{"formula": "adsorbate-free Si₀.₅Ge₀.₅(100) with p(2×2) dimer buckling", "case": "recoil ejection of Ge from the surface, kick along the outward normal to the Ge atom, which has 3 Ge-Ge and 1 Ge-Si bonds to the surface and lies 1.50 Å below the highest atom, 1.22 nm² cell at 0 K, one trajectory after a recoil of 9.73 eV", "xc": "r2SCAN molecular dynamics", "kinetic energy of Ge along the surface normal at t = 10.19 fs [eV]": 8.91, "kinetic energy of Ge along the surface normal at t = 21.73 fs [eV]": 7.25, "kinetic energy of Ge along the surface normal at t = 34.34 fs [eV]": 5.98, "kinetic energy of Ge along the surface normal at t = 45.49 fs [eV]": 5.34, "kinetic energy of Ge along the surface normal at t = 59.56 fs [eV]": 4.63, "kinetic energy of Ge along the surface normal at t = 74.88 fs [eV]": 3.71}